First-principles data

When the Si(SiH3)F2-H + ClO⁻ reaction (aqueous Si-H oxidation, cluster model of Si) (stepwise oxidation mechanism, 3 additional explicit waters, etchant concentration 1 mol/L) is calculated with ωB97M-V/C-PCM//B3LYP-D4 (remark: this method missed its lab check; only the oxidant's O transfer was searched, and its Cl transfer may be much faster), the Gibbs free energy barrier at 25 °C (largest rise from the reactants or any preceding minimum) is 56.1 kJ mol⁻¹ and the decadic logarithm of the Eyring–Polanyi rate per bond in s⁻¹ at 25 °C with etchant at 1 mol dm⁻³ is 3.0.
We ran ωB97M-V/C-PCM//B3LYP-D4 on the reaction of the F⁻ anion with WO2(OH)–OWO2OH (model compound for WO3) that cleaves the W–O linkage in water (no further explicit waters, etchant at 1 mol/L, a path on which the metal first binds the new group) (remark: this method missed its lab check; the metal has fewer neighbors than in many solids, so may react far more easily than its film; the metal may hold too few waters; with so few waters the barrier may be far off; ωB97M-V's barriers on metals are below measured ones; forms with a further bridge, which can be much lower, were left out) and found that its Gibbs free energy barrier at 25 °C (largest rise from the reactants or any preceding minimum) is 31.3 kJ mol⁻¹ and its decadic logarithm of the Eyring–Polanyi rate per bond in s⁻¹ at 25 °C with etchant at 1 mol dm⁻³ is 7.3.
We ran ωB97M-V/SMD//B3LYP-D4 on the hydrolysis of the Si-Si bond in SiH2(SiH3)-SiH3 (a cluster model of silicon) in aqueous solution (1 M etchant, no further explicit water, direct path not via an adduct) (remark: this method missed its lab check) and found that its Gibbs free energy barrier at 25 °C (largest rise from the reactants or any preceding minimum) is 176.2 kJ mol⁻¹ and its lg(k/s⁻¹) per bond from Eyring theory in pure H2O at 25 °C is -18.1.
When the aqueous cleavage of the Si-O bond of SiF3-OSi(OH)3 (a cluster model of SiO2) by acid hydrolysis with H3O⁺ (2 further explicit waters, etchant at 1 mol/L, associative path) is calculated with r2SCAN-D4/SMD//B3LYP-D4 (remark: this method missed its lab check; probably too high, as the hydronium must stay beside the bond), the Gibbs free energy barrier at 25 °C (largest rise from the reactants or any preceding minimum) is 69.1 kJ mol⁻¹ and the decadic logarithm of the Eyring–Polanyi rate per bond in s⁻¹ at 25 °C with etchant at 1 mol dm⁻³ is 0.7.